Calculated properties

compound  system  method  remark  result
adsorbed CCHCHCHCH(C)O on Ru(10-15)  -  optB88-vdW//rev-vdW-DF2  the same calculation in rev-vdW-DF2 missed its lab check  ΔE_form with CH4, H2O and H2 gases as the energy reference 5.00 eV
Sb on S's site in free-standing monolayer 1T-HfS2  -  HSE06  a lower bound, as the guest's own compounds aren't counted; not checked against measurements  neutral-state formation energy at Hf-rich chemical potentials, with solid antimony as the Sb source 0.90 eV; neutral-state formation energy at S-rich chemical potentials, with solid antimony as the Sb source 3.56 eV
a Si dangling bond (backed by three O) near the interface of SiO2 on Si(001)  3.1 Å into the amorphous SiO2 from interface 1  HSE06  one site in one model; this method missed its lab check; includes rebonding  mass-weighted displacement ΔQ between charge states +1 and 0 7.8 amu^½ Å
H interstitial near the amorphous SiO2/amorphous InGaZnO4 interface  z = 5.7 Å into a-SiO2 (z = 0 at interface 1), nearest bonded atoms 1 O at q = +1 and 1 Si at q = -1  HSE06  one site in one model; one charge is only metastable; includes a wider rearrangement of the stack; its depth differs with its charge; this method missed its lab check  ε(+1/-1) − E_VBM, a-InGaZnO4 3.50 eV; separation between the amorphous InGaZnO4 conduction-band edge and the +1/-1 trap level, EC − Et -0.88 eV; ε(+1/-1) − E_VBM, a-SiO2 4.26 eV; separation between the amorphous SiO2 conduction-band edge and the +1/-1 trap level, EC − Et 3.21 eV